Simulation summary

crystal  case  theory  transition-state interatomic distance of the Sn–Ge bond made in the reaction [Å]  transition-state interatomic distance of the H–Ge bond made in the reaction [Å]  TS bond length of the Sn–H bond that is cleaved [Å]  lower-bound estimate of the transition structure's imaginary frequency [cm⁻¹]
bare Si(001)-2×1 surface  reaction SnH4(g) → SnH3* + H* (dissociative adsorption) at the two atoms of one dimer (bare Ge and bare Ge), surface cell area 2.36 nm²  r²SCAN+rVV10  3.11  1.66  2.00  72